Computed values

Compound	System	Method	Remark	d_TS(C-H), breaking bond [Å]	Magnitude of the imaginary vibrational wavenumber at the saddle point, slab kept rigid [cm-1]	net Bader charge of the adsorbate at the transition state [e]	ZPE correction to E_a,fwd [eV]
dissociation of adsorbed CH3OH into CH2OH* and H* on Ru(0001) bearing 1.3 2,4-dimethylpentadienyl per nm²	1.59 nm² cell, dmpd: 2,4-dimethylpentadienyl	rev-vdW-DF2	-	1.47	987	-0.18	-0.17
reaction Rh(CH2CHCHCH2)(Cp)* → Rh(CH2CHCHCH)(Cp)* + H* on Rh(111) precovered with 10.2 O per nm²	cell cross-section 1.57 nm^2	rev-vdW-DF2	-	1.68	757	0.46	-0.18
elementary step CH3CH(CH3)OH* → CH3C(CH3)OH* + H* on Cl-covered Ir(111) with 7.8 preadsorbed Cl atoms per nm²	cell cross-section 1.03 nm^2	rev-vdW-DF2	the barrier may be too high, as the path starts above the reactants' lowest state; the search may have missed a lower arrangement of the layer; the barrier may be too low, as DFT didn't follow the whole path	1.66	286	0.43	-0.17
elementary step HCHO* → HCO* + H* on F-covered Mo(110) with 10.7 preadsorbed F atoms per nm²	cell cross-section 1.12 nm^2	rev-vdW-DF2	the layer has a lower arrangement that the search missed; the layer rearranges into a higher form than its reference, and a lower one may exist	1.67	874	-1.04	-0.13